{"formula": "tetragonal Ti4NbAl11", "sg": "P4mm, no. 99", "xc": "r²SCAN", "a-axis lattice constant [Å]": 3.907, "c-axis lattice parameter [Å]": 16.50}